{"formula": "UNbO4Cl2", "sg": "P-1", "xc": "r2SCAN+rVV10", "shear modulus [GPa]": 24, "Young's modulus [GPa]": 59}
{"formula": "CaIrIn4", "sg": "Pmma", "xc": "r2SCAN meta-GGA", "shear modulus [GPa]": 40.4, "Young's modulus [GPa]": 102}
{"formula": "Tl4Pb3Te2Se3", "sg": "R-3m", "xc": "r2SCAN+rVV10", "shear modulus [GPa]": 14, "Young's modulus [GPa]": 37}
{"formula": "Y3Ni2PtAl3", "sg": "P-62m", "xc": "r2SCAN meta-GGA", "shear modulus [GPa]": 31, "Young's modulus [GPa]": 85}
{"formula": "CaReMnB6", "sg": "Imm2", "case": "non-spin-polarized", "xc": "DFT (PBE)", "shear modulus [GPa]": 144, "Young's modulus [GPa]": 356}
{"formula": "Nb2Re2N3", "sg": "P6_3/mmc", "xc": "DFT (PBE)", "shear modulus [GPa]": 212, "Young's modulus [GPa]": 528}
{"formula": "HP-Bi2O3", "sg": "P31c", "measured": "Bi2O3 (β (tetragonal)): Young's modulus 90 GPa (490 nm film on fused quartz, (021) oriented, nanoindentation)", "xc": "r2SCAN+rVV10", "shear modulus [GPa]": 38, "Young's modulus [GPa]": 91}
{"formula": "Sc2AlB2", "sg": "Cmmm", "xc": "r2SCAN meta-GGA", "shear modulus [GPa]": 119, "Young's modulus [GPa]": 272}
{"formula": "TiTe", "sg": "P6_3/mmc", "xc": "r2SCAN meta-GGA", "shear modulus [GPa]": 45, "Young's modulus [GPa]": 107}
{"formula": "Na5Hf2F13", "sg": "C2/m", "xc": "r2SCAN meta-GGA", "shear modulus [GPa]": 24.1, "Young's modulus [GPa]": 63}
{"formula": "LiCaAl3N4", "sg": "I41/a", "xc": "r2SCAN+rVV10", "shear modulus [GPa]": 87, "Young's modulus [GPa]": 215}
{"formula": "ThSnI", "sg": "P4/nmm", "xc": "r2SCAN meta-GGA", "shear modulus [GPa]": 18, "Young's modulus [GPa]": 46}
{"formula": "ThMn2Ge2", "sg": "I4/mmm", "xc": "r2SCAN meta-GGA", "shear modulus [GPa]": 64, "Young's modulus [GPa]": 157}
{"formula": "FeTaO4", "sg": "P2/c", "xc": "r2SCAN meta-GGA", "shear modulus [GPa]": 86, "Young's modulus [GPa]": 226}
{"formula": "MgHfSn", "sg": "P6_3/mmc", "xc": "r2SCAN meta-GGA", "shear modulus [GPa]": 38, "Young's modulus [GPa]": 100}
{"formula": "Na3BS3", "sg": "Cc", "xc": "DFT (PBE)", "shear modulus [GPa]": 8.4, "Young's modulus [GPa]": 21}
{"formula": "CsNiBr3", "sg": "P6_3/mmc", "xc": "r2SCAN+rVV10", "shear modulus [GPa]": 18.4, "Young's modulus [GPa]": 45.5}
{"formula": "LuNi5", "sg": "P6/mmm", "xc": "r2SCAN meta-GGA", "shear modulus [GPa]": 83.5, "Young's modulus [GPa]": 216}
{"formula": "VCoP", "sg": "Pnma", "case": "non-spin-polarized", "xc": "r2SCAN meta-GGA", "shear modulus [GPa]": 132, "Young's modulus [GPa]": 337}
{"formula": "BiFeO3", "sg": "R-3", "xc": "r2SCAN+U", "shear modulus [GPa]": 24.6, "Young's modulus [GPa]": 60}
{"formula": "PaZrAs2", "sg": "R-3m", "case": "non-spin-polarized", "xc": "r2SCAN meta-GGA", "shear modulus [GPa]": 52.9, "Young's modulus [GPa]": 139}
{"formula": "Ni5Al3", "sg": "Im-3m", "measured": "Ni5Al3 (Cmmm): Young's modulus 196 GPa", "xc": "r2SCAN meta-GGA", "shear modulus [GPa]": 56.4, "Young's modulus [GPa]": 154}
{"formula": "Na8Li25F33", "sg": "P-1", "xc": "r2SCAN+rVV10", "shear modulus [GPa]": 23, "Young's modulus [GPa]": 58}
{"formula": "Pd2AlSi", "sg": "P2_1", "xc": "r2SCAN meta-GGA", "shear modulus [GPa]": 53, "Young's modulus [GPa]": 144}
{"formula": "LuPdP", "sg": "Pnma", "xc": "r2SCAN meta-GGA", "shear modulus [GPa]": 70, "Young's modulus [GPa]": 179}
{"formula": "NaAgMoO4", "sg": "Cmcm", "xc": "r2SCAN meta-GGA", "shear modulus [GPa]": 22, "Young's modulus [GPa]": 57}
{"formula": "Rh8Cd5Sn3", "sg": "Pm-3m", "xc": "r2SCAN meta-GGA", "shear modulus [GPa]": 69, "Young's modulus [GPa]": 182}
{"formula": "BaHgZn", "sg": "P6_3/mmc", "case": "non-spin-polarized", "xc": "r2SCAN meta-GGA", "shear modulus [GPa]": 10, "Young's modulus [GPa]": 27}
{"formula": "Ni2TaGa", "sg": "I4/mmm", "case": "non-spin-polarized", "xc": "r2SCAN meta-GGA", "shear modulus [GPa]": 36, "Young's modulus [GPa]": 102}
{"formula": "Ti2CuBe3", "sg": "R-3m", "xc": "r2SCAN meta-GGA", "shear modulus [GPa]": 99, "Young's modulus [GPa]": 239}
{"formula": "La3Pt3Bi4", "sg": "I-43d", "xc": "r2SCAN meta-GGA", "shear modulus [GPa]": 23, "Young's modulus [GPa]": 63}
{"formula": "ordered GdGa0.5Al1.5", "sg": "R-3m", "xc": "r2SCAN meta-GGA", "shear modulus [GPa]": 66, "Young's modulus [GPa]": 157}